| Compound | System | Functional | Remark | Isotropic ¹³⁹La hyperfine coupling a [MHz] | Axial ¹³⁹La hyperfine coupling b (A∥ = a + 2b) [MHz] |
|---|---|---|---|---|---|
| A-lanthanum(III) oxide | Hf_La–Sr_La pair, charge +1, spin 1/2, about C1 symmetry, nucleus: La with 7 O at 2.33 to 2.75 Å, 2.66 Å from the atom with the most spin | HSE06 hybrid DFT | a lower, rearranged state exists; the isotropic part lacks core polarization | 7.16 | 17.5 |